First-principles data

r2SCAN with independent particles and HSE06's gap, at 589 nm gives SrAlSiN3 (Cc) (gap: HSE06, wavelength: 589, thickness: 500) a real part of the refractive index at 589 nm (provided the direct gap exceeds the photon energy) of 2.12 and a birefringence Δn at 589 nm for a photon energy below the direct gap of 0.066. r2SCAN with independent particles and r2SCANh's gap, at 589 nm predicts that TiGe2O6 (P42/mnm) (gap: own, wavelength: 589, thickness: 500) has a real part of the refractive index at 589 nm (provided the direct gap exceeds the photon energy) of 2.193 and a birefringence Δn at 589 nm for a photon energy below the direct gap of 0.153. r2SCAN with independent particles and G0W0's gap, at 589 nm predicts that Zn3Ta2O8 (C2/c) (gap: G0W0, wavelength: 589, thickness: 500) has a real part of the refractive index at 589 nm (provided the direct gap exceeds the photon energy) of 1.98 and a birefringence Δn at 589 nm for a photon energy below the direct gap of 0.026. r2SCAN with independent particles and PBE0's gap, at 589 nm predicts that ZrSnO4 (Cmmm) (gap: own, wavelength: 589, thickness: 500) has a real part of the refractive index at 589 nm (provided the direct gap exceeds the photon energy) of 1.97 and a birefringence Δn at 589 nm for a photon energy below the direct gap of 0.114. r2SCAN with independent particles and HSE06's gap, at 589 nm gives K3Lu(PO4)2 (P-3) (gap: HSE06, wavelength: 589, thickness: 500) a real part of the refractive index at 589 nm (provided the direct gap exceeds the photon energy) of 1.624 and a birefringence Δn at 589 nm for a photon energy below the direct gap of 0.008. r2SCAN with independent particles and HSE06's gap, at 589 nm predicts that LuYO2(O2) (Cm) (gap: HSE06, wavelength: 589, thickness: 500) has a real part of the refractive index at 589 nm (provided the direct gap exceeds the photon energy) of 1.94 and a birefringence Δn at 589 nm for a photon energy below the direct gap of 0.130. r2SCAN with independent particles and HSE06's gap, at 589 nm predicts that BaCa2(AsO4)2 (R-3) (gap: HSE06, wavelength: 589, thickness: 500) has a real part of the refractive index at 589 nm (provided the direct gap exceeds the photon energy) of 1.80 and a birefringence Δn at 589 nm for a photon energy below the direct gap of 0.004. r2SCAN with independent particles and HSE06's gap, at 589 nm gives Cd2SiO4 (R-3) (gap: HSE06, wavelength: 589, thickness: 500) a real part of the refractive index at 589 nm (provided the direct gap exceeds the photon energy) of 1.80 and a birefringence Δn at 589 nm for a photon energy below the direct gap of 0.013. an independent-particle absorption spectrum (r2SCAN, shifted to HSE06's gap) predicts that Na3Ga3Te2O12 (Ia-3d) has a real part of the refractive index at 589 nm (provided the direct gap exceeds the photon energy) of 1.82, a theoretical absorption onset relative to the band gap of 0.57 eV, an optical anisotropy Δn (589 nm) of 0.000 and a n(589 nm) of 1.817. r2SCAN+U with independent particles and HSE06's gap, at 589 nm gives PtVO4 (I41md) (gap: HSE06, wavelength: 589, thickness: 500) a real part of the refractive index at 589 nm (provided the direct gap exceeds the photon energy) of 3.404 and a birefringence Δn at 589 nm for a photon energy below the direct gap of 0.183. r2SCAN+rVV10 with independent particles and HSE06's gap, at 589 nm predicts that Ti3GeO8 (Cmmm) (gap: HSE06, wavelength: 589, thickness: 500) has a real part of the refractive index at 589 nm (provided the direct gap exceeds the photon energy) of 2.43 and a birefringence Δn at 589 nm for a photon energy below the direct gap of 0.175. r2SCAN with independent particles and HSE06's gap, at 589 nm predicts that Bi4Ta2O11 (P-1) (gap: HSE06, wavelength: 589, thickness: 500) has a real part of the refractive index at 589 nm (provided the direct gap exceeds the photon energy) of 2.40 and a birefringence Δn at 589 nm for a photon energy below the direct gap of 0.040.